{"formula": "surface of dried amorphous SiO2, with exposed Si atoms under strain and 1.4 free OH per square nanometre", "case": "C atom (bonded to 3 H and C; one of 3 alike) of intact adsorbed NEt3, adsorption density 0.69 nm⁻²", "xc": "HSE06 ΔSCF on r2SCAN+rVV10 geometries", "remark": "its lab check passed, but had no case like this; one small patch, and a learned potential made the glass; the surface is metastable, as it has a lower form", "C 1s core ionization energy (relative to the vacuum level of the surface with no adsorbate, calibrated using one experimental peak) [eV]": 290.84}